DFT results

[DFT (PBEsol)] CaZrO3 (calcium zirconium oxide) (space group R3c, no. 161): second-order elastic constant C13 = 98.60 GPa, second-order elastic constant C33 = 197.5 GPa, second-order elastic constant C44 = 75.95 GPa, νH = 0.289, longitudinal sound velocity vl (polycrystalline) = 7.484 km s⁻¹, transverse wave speed cT in a polycrystalline solid = 4.074 km s⁻¹
[DFT (PBEsol)] BaIrNiCu (space group R3m, no. 160): second-order elastic constant C13 = 23.78 GPa, second-order elastic constant C33 = 129.5 GPa, second-order elastic constant C44 = 9.97 GPa, νH = 0.336
[DFT (PBEsol)] Mg2Zn3S3Te2 (space group R3m): second-order elastic constant C13 = 35.16 GPa, second-order elastic constant C33 = 90.86 GPa, second-order elastic constant C44 = 17.27 GPa, νH = 0.329, longitudinal sound velocity vl (polycrystalline) = 4.526 km s⁻¹, transverse wave speed cT in a polycrystalline solid = 2.284 km s⁻¹
[DFT (PBEsol)] CoCu3Al4 (space group P4/mmm, no. 123): second-order elastic constant C13 = 119.1 GPa, second-order elastic constant C33 = 172.8 GPa, second-order elastic constant C44 = 97.49 GPa, maximum spin magnetic moment on a single atom = 0.340 μ_B, νH = 0.290, longitudinal sound velocity vl (polycrystalline) = 6.299 km s⁻¹
[DFT (PBEsol)] MgPb2S2Se (space group P3m1, no. 156): second-order elastic constant C13 = 46.84 GPa, second-order elastic constant C33 = 96.31 GPa, second-order elastic constant C44 = 42.86 GPa, νH = 0.285, longitudinal sound velocity vl (polycrystalline) = 3.909 km s⁻¹, transverse wave speed cT in a polycrystalline solid = 2.144 km s⁻¹
[DFT (PBEsol)] HgSbAs (space group R3m): second-order elastic constant C13 = 16.46 GPa, second-order elastic constant C33 = 33.22 GPa, second-order elastic constant C44 = 12.03 GPa, νH = 0.297, longitudinal sound velocity vl (polycrystalline) = 2.341 km s⁻¹, transverse wave speed cT in a polycrystalline solid = 1.258 km s⁻¹
[DFT (PBEsol)] VMnGa (space group I4mm, no. 107): second-order elastic constant C13 = 143.9 GPa, second-order elastic constant C33 = 285.5 GPa, second-order elastic constant C44 = 93.22 GPa, νH = 0.298, longitudinal sound velocity vl (polycrystalline) = 6.416 km s⁻¹, transverse wave speed cT in a polycrystalline solid = 3.441 km s⁻¹
[DFT (PBEsol)] CsPbCl2Br (space group P4/mbm): second-order elastic constant C13 = 12.01 GPa, second-order elastic constant C33 = 58.85 GPa, second-order elastic constant C44 = 6.04 GPa, νH = 0.317, longitudinal sound velocity vl (polycrystalline) = 2.732 km s⁻¹, transverse wave speed cT in a polycrystalline solid = 1.415 km s⁻¹
[DFT (PBEsol)] Co2Ag (space group P-3m1, no. 164): second-order elastic constant C13 = 98.51 GPa, second-order elastic constant C33 = 284.7 GPa, second-order elastic constant C44 = 38.09 GPa, maximum spin magnetic moment on a single atom = 1.708 μ_B, νH = 0.353, longitudinal sound velocity vl (polycrystalline) = 5.056 km s⁻¹
[DFT (PBEsol)] LiBaBi (space group P6_3/mmc, no. 194): second-order elastic constant C13 = 18.95 GPa, second-order elastic constant C33 = 39.71 GPa, second-order elastic constant C44 = 25.78 GPa, νH = 0.193, longitudinal sound velocity vl (polycrystalline) = 3.153 km s⁻¹, transverse wave speed cT in a polycrystalline solid = 1.946 km s⁻¹
[rVV10] SrCdAsI (space group R-3m, no. 166): second-order elastic constant C13 = 14.26 GPa, second-order elastic constant C33 = 36.01 GPa, second-order elastic constant C44 = 9.71 GPa, νH = 0.279
[DFT (PBEsol)] MgNiO3 (space group R-3, no. 148): second-order elastic constant C13 = 113.2 GPa, second-order elastic constant C33 = 258.5 GPa, second-order elastic constant C44 = 92.40 GPa, νH = 0.284, longitudinal sound velocity vl (polycrystalline) = 7.997 km s⁻¹, transverse wave speed cT in a polycrystalline solid = 4.395 km s⁻¹